ScHfSb in I4/mmm, tetragonal, 121Sb Mössbauer spectrum by r2SCAN meta-GGA -> Sb isomer shift relative to InSb 2.21 mm/s, Sb Mössbauer quadrupole coupling constant e²qQ 0.08 mm/s, V_zz(Sb) -0.178 ×10²¹ V/m², EFG asymmetry parameter η at the Sb site 0.00
Sr3SnTe4 in P4/mmm, tetragonal by r2SCAN+rVV10 -> m*_DOS (electrons) 0.55 m_e, electron effective density of states (Nc) at room temperature 1e+19 per cm³, energy distance from the lowest conduction band to the next 0.18 eV, hole mass 0.16 m_e, valence-band density-of-states effective mass 0.78 m_e, effective density of states at the valence band edge at room temperature 1.7e+19 per cm³
Hf2TiPd2Cu2As4 in Pm by r2SCAN meta-GGA -> E_form -0.66 eV/atom
KOsP in P4/nmm, tetragonal by r2SCAN+rVV10 -> density of states at the Fermi energy 0.40 per eV per atom
C15H13Br2ClN2O3 in P-1 by r2SCAN+rVV10 -> first-neighbor distance r(H–O) 0.98 Å, first-neighbor distance r(H–N) 1.03 Å, first-neighbor distance r(C–H) 1.08 Å, first-neighbor distance r(C–O) 1.23 Å, first-neighbor distance r(C–N) 1.29 Å, nearest-neighbour spacing d(C–C) 1.38 Å
Y2Si9B36C in Cm, monoclinic by r2SCAN meta-GGA -> mean Y Bader volume 13.8 Å3, mean Si Bader volume 13.0 Å3, mean B Bader volume 9.1 Å3, mean C Bader volume 14.6 Å3
ScCoGe in P-62m by r2SCAN meta-GGA -> wavelength at the reflectance minimum 570 nm, dip reflectivity R_dip 46 %
V2RhPd8 in C2/m, monoclinic by r2SCAN meta-GGA -> magnetic moment at the V site 1.56 Bohr magnetons, magnetic moment at the Rh site -0.59 Bohr magnetons
CoMn2Ti2S8 in C2/m by r2SCAN meta-GGA -> mean Co Bader volume 10.6 Å3, mean Mn Bader volume 9.6 Å3, mean Ti Bader volume 8.7 Å3, mean S Bader volume 22.7 Å3
Y4Co3Ge8 in Pmm2, orthorhombic by r2SCAN meta-GGA -> yttrium 4d density of states at the Fermi energy per eV per yttrium atom 0.48, cobalt 3d density of states at the Fermi energy per eV per cobalt atom 0.88, germanium 4s density of states at the Fermi energy per eV per germanium atom 0.038, germanium 4p density of states at the Fermi energy per eV per germanium atom 0.25
RbFeMo2O8 in P-3, trigonal by r2SCAN+U -> C11 43.9 GPa, C12 -14.3 GPa, C13 12.1 GPa, C33 29.5 GPa, C44 20.4 GPa, C14 1.1 GPa
La8NiRh2C in P2/m, monoclinic by r2SCAN meta-GGA -> perceptual lightness L* 76, CIE 1976 a* coordinate 0.00, CIELAB b* (+ yellow, − blue) 5, colour coordinate C* (CIELAB) 5
Hf7AuC5 in Cmcm, orthorhombic by r2SCAN meta-GGA -> computed band gap including spin-orbit coupling 0.00 eV
BaSrAuSi3 in Fmmm, orthorhombic by r2SCAN meta-GGA -> modulus of rigidity (G) 46.9 GPa, Young's modulus E 113 GPa, transverse contraction ratio 0.21, density ρ 5.61 g/cm^3, bulk modulus 63.6 GPa, universal anisotropy factor A_U 0.47
Ba6BiSe2At3 in C2/m by r2SCAN+rVV10 -> computed band gap including spin-orbit coupling 0.00 eV
MgPd4Sb in C2/m, monoclinic by r2SCAN meta-GGA -> Sb quadrupolar coupling constant C_Q (absolute value) 52.5 MHz, max. NQR freq. (Sb) 15.6 MHz
Zr3FeIr2 in Cmmm, orthorhombic by r2SCAN meta-GGA -> average partial charge on zirconium by Bader partitioning 1.56 e, average partial charge on iron by Bader partitioning -0.94 e, average partial charge on iridium by Bader partitioning -1.88 e
ScTaCoRu in F-43m by r2SCAN meta-GGA -> ε″ (interband, 0.5 eV) 67, ε″ (interband, 0.75 eV) 32, ε″ (interband, 1 eV) 24, ε″ (interband, 1.25 eV) 21, ε″ (interband, 1.5 eV) 18, ε″ (interband, 2 eV) 21
BiAuF6 in P41212, tetragonal by r2SCAN meta-GGA -> volume 16.2 A^3/atom
BaYCuTe3 in P21/m by r2SCAN+rVV10 -> Pugh's ratio B/G 1.83, speed of longitudinal sound waves 3.43 km s⁻¹, S-wave velocity V_S 1.92 km s⁻¹, v_m 2.14 km s⁻¹, Debye temperature T_D 200 K, κ_min 0.40 W/(m·K)
BaY2PdO5 in P4/mbm, tetragonal by r2SCAN meta-GGA -> modulus of rigidity (G) 69.3 GPa, Young's modulus E 180 GPa, transverse contraction ratio 0.30, density ρ 6.68 g/cm^3, bulk modulus 146 GPa, universal anisotropy factor A_U 0.31
YAuGeTe3 in P21/m, monoclinic by r2SCAN+rVV10 -> Y 4d orbital occupancy per atom 2.0, Au 5d orbital occupancy per atom 9.7, centroid of the occupied Au 5d PDOS (E_VBM = 0) -4.28 eV, Ge 4s orbital occupancy per atom 1.9, centroid of the occupied Ge 4s PDOS (E_VBM = 0) -7.28 eV, Ge 4p orbital occupancy per atom 2.1
Hf3Co2Ga4 in P-6, hexagonal by r2SCAN meta-GGA (remark: metallic, and in good metals electrons carry most of the heat) -> Pugh's ratio B/G 1.93, speed of longitudinal sound waves 4.79 km s⁻¹, S-wave velocity V_S 2.65 km s⁻¹, v_m 2.96 km s⁻¹, Debye temperature T_D 352 K, κ_min 0.90 W/(m·K)
Bi2SnS4 in Pnma by r2SCAN+rVV10 -> m_e* 0.28 m_e